Calculated properties

KYGeS4 (P21), holes by r²SCAN+SOC => Seebeck coefficient at 900 K (doping 1e+18 per cm³) 722 μV/K, Seebeck coefficient at 900 K (doping 1e+19 per cm³) 524 μV/K, Seebeck coefficient at 900 K (doping 1e+20 per cm³) 328 μV/K, Seebeck coefficient at 900 K (doping 1e+21 per cm³) 148 μV/K